## RbCu$_{3}$S$_{2}$ (C2/m)
r2SCAN shifted to the HSE06 gap results
n(589 nm, E ⊥ ab): 2.75
refractive index n$_{a}$ at 589 nm: 2.95
index of refraction for b-polarized light (589 nm): 3.13